Computed values

## Ga₅Rh₄Ru (P4/mmm, #123)
LDA results
energy of formation: -0.65 eV per atom

## La₃O₇Ta (C222₁, #20)
r²SCAN results
energy of formation: -3.64 eV per atom

## MoTa₂Zn (P4/mmm, #123)
optB88-vdW results
energy of formation: -0.06 eV per atom

## BCuInRh₂ (P4/mmm, #123)
r²SCAN+rVV10 results
energy of formation: -0.32 eV per atom

## AlAsGeSe (P3m1)
optB88-vdW results
energy of formation: -0.47 eV per atom

## ZrPt6Si4 (P-6m2)
HSE06 results
energy of formation: -0.94 eV per atom

## Gd₃O₁₂Sc₃Te (R3, #146)
HSE06 results
energy of formation: -3.14 eV per atom

## C₅Ge₄Si₃ (P3m1, #156)
HSE06 results
remark: doubtful: it includes the strain energy of another functional's geometry
energy of formation: 0.65 eV per atom

## ScHf2N3 (P-3m1)
r²SCAN results
energy of formation: -2.04 eV per atom

## KRhSe₂ (R3̄m, #166)
r²SCAN results
energy of formation: -0.87 eV per atom

## Ti₅W (C2/m, #12)
PET-OMat-S (machine-learned potential) results
energy of formation: 0.03 eV per atom

## Au₄MgSn (F4̄3m, #216)
r²SCAN+rVV10 results
energy of formation: -0.10 eV per atom